Simulation summary

formula; functional; Sn-Ge distance to the leaving ligand in the reactant [Å]; total Wiberg-Mayer bond order to the leaving ligand; relaxed force constant of the bond that breaks [N/m]; Bader charge on the leaving ligand in the reactant [e]; electronic dissociation energy to unrelaxed fragments [kJ/mol]
gas-phase reaction SnMe3(GeH3) → SnMe3 + GeH3; PBE0-D3(BJ); 2.602; 0.93; 130; -0.18; 280